First-principles data

* orthorhombic Ac2Al3Si in Pmm2: r2SCAN crystal density 5.87 g cm⁻³, E_compound − E_competing phases -7 meV atom⁻¹, E_coh per atom 4.32 eV per atom, density of states at the Fermi level 0.38 per eV per atom
* CsCaBr3 in Pnma, (210) surface: r2SCAN+rVV10 ionization potential (IP) 6.20 eV
* triclinic Ag8Cd3Zn12Ga8SnS32 in P1: HSEsol total magnetic moment per atom 0.00 μB/atom
* orthorhombic Zr3WN6 in Iba2: HSE06 theoretical minimum direct band gap 2.42 eV, theoretical fundamental gap including spin–orbit effects 2.39 eV
* orthorhombic Co2RuPb3 in Pmma: r2SCAN total magnetic moment per atom 0.73 μB/atom
* orthorhombic Y6GaS4(001) surface in Cmcm: PBEsol work function φ 3.36 eV
* hexagonal LiSrP(10-11) surface in P6_3/mmc: r2SCAN (remark: may be polar) surface energy per unit area 1.04 J/m^2
* cubic Ba8Sr8Ca7MgMo8O48 in F-43m: r2SCAN crystal density 5.32 g cm⁻³, E_compound − E_competing phases 39 meV atom⁻¹, E_coh per atom 5.74 eV per atom
* B2 CaCd(110) surface: r2SCAN+rVV10 work function φ 3.26 eV
* monoclinic Ce2Mo2C3 in C2/m: r2SCAN crystal density 7.94 g cm⁻³, E_compound − E_competing phases -41 meV atom⁻¹, E_coh per atom 6.37 eV per atom, density of states at the Fermi level 0.66 per eV per atom
* Hf4AlC3 in P63/mmc: r2SCAN ΔEf -0.96 eV per atom
* orthorhombic AgIn3Sb2Te2 in Cmm2: r2SCAN+rVV10 average volume per atom 34.1 A^3/atom